Simulation summary

C<sub>5</sub>H<sub>10</sub>N<sub>10</sub>O<sub>2</sub> (space group P-1) / HSE06+D3 / longest distance from H to its first shell of neighbours 1.093 Å
C<sub>28</sub>H<sub>24</sub>N<sub>2</sub>O<sub>4</sub>S<sub>4</sub> (space group P-1), under 2 GPa pressure / r2SCAN+D3(BJ) / longest distance from H to its first shell of neighbours 1.095 Å / change in volume -9.748 %
C<sub>34</sub>H<sub>26</sub> (space group P-1), under 0.5 GPa pressure / rVV10 / longest distance from H to its first shell of neighbours 1.093 Å / change in volume -3.511 %
C<sub>14</sub>H<sub>6</sub>Mn<sub>2</sub>O<sub>6</sub> (space group P-1) / HSE06+D3 / longest distance from H to its first shell of neighbours 1.079 Å
C30H20 (space group P-1) / HSE06+D3 / longest distance from H to its first shell of neighbours 1.085 Å
C<sub>3</sub>H<sub>3</sub>N<sub>7</sub>S<sub>3</sub> (space group P-1), under 4.5 GPa pressure / HSE06+D3 / longest distance from H to its first shell of neighbours 1.091 Å / change in volume -20.21 %
C<sub>6</sub>H<sub>15</sub>N<sub>3</sub>O<sub>7</sub> (space group P2<sub>1</sub>) / r2SCAN+D3(BJ) / longest distance from H to its first shell of neighbours 1.091 Å
C6H14N2Te10 (space group P-1), -0.8% uniaxial strain along [100] / rVV10 / longest distance from H to its first shell of neighbours 1.742 Å / mean transverse strain 0.212 %
C<sub>4</sub>H<sub>8</sub>N<sub>2</sub>OS (space group P2<sub>1</sub>/c), under 2 GPa pressure / r2SCAN+D3(BJ) / longest distance from H to its first shell of neighbours 1.093 Å / change in volume -12.32 %
C<sub>18</sub>H<sub>14</sub>O<sub>2</sub>S<sub>2</sub> (space group P-1), under 2 GPa pressure / r2SCAN+D3(BJ) / longest distance from H to its first shell of neighbours 1.108 Å / change in volume -10.44 %
C<sub>26</sub>H<sub>12</sub>Br<sub>4</sub>FeO<sub>2</sub>S<sub>12</sub> (space group C2/c), (001) in-plane biaxial strain of -2% / r2SCAN+D3(BJ) / longest distance from H to its first shell of neighbours 1.083 Å